Simulation summary

When the (010) surface of VNiGe (Pnma) (7.2 Å film) is calculated with DFT (r2SCAN) (remark: doubtful), the surface energy is 1.95 J/m².

When a neutral I monovacancy (site 1 of 2) in Na2TlBiI6 (R3) (30-atom cell) is calculated with DFT (PBEsol), the theoretical gap between filled and empty levels is 0.517 eV.

We ran DFT (r2SCAN) on the (11-20) surface of InAl2P2Sb (P3m1) (4.1 Å film) and found that its mean distance to the nearest neighbour is 2.392 Å, its distance between the film's outermost nuclei is 3.349 Å and its shortest distance between two atoms is 2.286 Å.

When CoPt5 (P-62m) is calculated with DFT (PBEsol), the energy of formation is 0.03 eV per atom.

When rhombohedral Ni3C is calculated with HISS (remark: doubtful: the k-mesh, or the interpolation on it, may be too coarse), the density of states within about 0.4 eV of the Fermi level is 0.338 states/eV per atom.

We ran r²SCAN+rVV10 on N substituting for C in YScCS (R3m) (1 in 13) and found that its theoretical gap between filled and empty levels is 0.000 eV.

We ran r²SCAN+SOC on a (010)-oriented Ca2YAu3 surface (Cmmm) (22.8 Å film) and found that its work function is 2.94 eV.

When ordered Hf0.25Zr0.5Ti0.25N (C2/m) is calculated with r²SCAN+D3(BJ), the theoretical band gap is 0.00 eV.